Simulation summary

MACE-MPA-0 (machine-learned potential) predicts that In4NAs2Sb (space group R3m, No. 160) has a formation enthalpy of 0.05 eV atom⁻¹.
DFT-r2SCAN gives WHf3S4Se4 (space group R3m, No. 160) a formation enthalpy of -1.31 eV atom⁻¹.
Experimentally, TiC (Fm-3m) has a formation enthalpy of -184.1 kJ/mol (298.15 K, oxygen bomb calorimetry). DFT-HSE06 gives zinc-blende TiC (space group F-43m) (remark: doubtful: it includes the strain energy of another functional's geometry) a formation enthalpy of -0.30 eV atom⁻¹.
WC gives CsAlTe2 (space group Ama2, No. 40) (remark: doubtful: it includes the strain energy of another functional's geometry) a formation enthalpy of -0.77 eV atom⁻¹.
r²SCAN+rVV10 gives Mg5Ir6Al (space group Immm, No. 71) a formation enthalpy of -0.42 eV atom⁻¹.
DFT-PBEsol gives BaSc2HfO6 (space group P4/mmm) a formation enthalpy of -2.98 eV atom⁻¹.
DFT-r2SCAN predicts that Cd2CuHgTe4 (space group Pmm2) has a formation enthalpy of -0.31 eV atom⁻¹.
optB88-vdW gives Rb2ZrClBr5 (space group I4mm, No. 107) a formation enthalpy of -2.03 eV atom⁻¹.
BEEF-vdW predicts that HfTi2Fe3Ir3Ga3 (space group Imm2, No. 44) (remark: doubtful: it includes the strain energy of another functional's geometry) has a formation enthalpy of -0.59 eV atom⁻¹.
DFT (LDA) gives NbNi2 (space group I4/mmm) a formation enthalpy of -0.28 eV atom⁻¹.
optB88-vdW gives C26H20N2O4Te4 (space group C2/c) (remark: doubtful: it includes the strain energy of another functional's geometry) a formation enthalpy of -0.07 eV atom⁻¹.
DFT-PBEsol predicts that NbGe2O6 (space group P-31m) has a formation enthalpy of -2.02 eV atom⁻¹.